crystal	symmetry	case	theory	E_surf [J m-2]
Mg2Ni2H	Cmce	(010) facet, spin-unpolarized	DFT-r2SCAN	1.2
Co3NiPt4	P4/mmm	(101) facet	DFT-r2SCAN	2.1